First-principles data

TaS₂ (P6₃/mmc) by r²SCAN+rVV10 → interband ε2 (0.5 eV) 0.01, interband ε2 (0.75 eV) 0.06, interband ε2 (1 eV) 1.2, interband ε2 (1.25 eV) 2.2, interband ε2 (1.5 eV) 2.1, interband ε2 (2 eV) 2.4
WNbTe₄ (Cm) by r²SCAN+rVV10 → wavelength (dip in reflectance) 700 nm, reflectance (dip in reflectance) 36 %
CuLa₃O₆ (P2/m) by DFT-r2SCAN → elastic constant (C46) 2.2 GPa
Ca2RhCu (P21/m) by DFT-r2SCAN → permittivity at 633 nm (ε1) -2.2, permittivity at 633 nm (ε2) 14